Computed values

non-crystalline In-Zn oxide of metal composition In:Zn = 1:3, 81 O atoms, quenched structure 5, no defects
functional: DFT (r2SCAN)
remark: not checked against measurements; a learned potential made the glass
O 1s XPS binding energy shift from the all-O average (initial-state approximation, mean of the 4 sites bonded to 2 In and 1 Zn): -0.29 eV
O 1s XPS binding energy shift from the all-O average (initial-state approximation, mean of the 20 sites bonded to 2 In and 2 Zn): -0.01 eV
O 1s XPS binding energy shift from the all-O average (initial-state approximation, mean of the 5 sites bonded to 3 In and 1 Zn): -0.01 eV
O 1s XPS binding energy shift from the all-O average (initial-state approximation, mean of the 24 sites bonded to 1 In and 3 Zn): 0.08 eV
mean O 1s core-level binding-energy shift in the initial-state approximation for the 19 sites bonded to 4 Zn, with respect to the mean of all O sites: 0.04 eV